| Formula | Space group | Method | Result |
|---|---|---|---|
| orthorhombic KNaAs$_3$ | No. 69 | r²SCAN+rVV10 | 3p-projected electron count per K site in the occupied bands 6.0; centroid of the occupied K 3p PDOS (E$_{VBM}$ = 0) -14.81 eV; 4s-projected electron count per As site in the occupied bands 1.7; centroid of the occupied As 4s PDOS (E$_{VBM}$ = 0) -10.99 eV; 4p-projected electron count per As site in the occupied bands 3.7; centroid of the occupied As 4p PDOS (E$_{VBM}$ = 0) -3.13 eV |
| monoclinic Cs$_3$Ca$_2$NpSe$_6$ | No. 12 | r²SCAN+rVV10 | density of states effective mass for electrons 5.6 m₀; effective DOS N$_c$ (T = 300 K) 3.3e+20 cm⁻³; E(next same-spin CB) − E(lowest CB) 0.00 eV; hole effective mass m$_h$* 5.9 m₀; hole DOS mass m$_{dh}$ 7.7 m₀; effective DOS N$_v$ (T = 300 K) 5.3e+20 cm⁻³ |
| Pd8Bi2Se | C2/m | DFT (r2SCAN) | mean interband ε″ (800–2500 nm) 40 |
| monoclinic NaEuO$_2$ | No. 15 | DFT (r2SCAN) | bare plasma frequency ω$_{pl}$ 0.22 eV; root-mean-square Fermi velocity 0.84 ×10⁵ m/s; ρ·λ 942 ×10⁻¹⁶ Ω m²; lowest plasma frequency ω$_p$ 0.16 eV; largest principal value of ω$_p$ 0.25 eV; ρλ product along the best axis 717 ×10⁻¹⁶ Ω m² |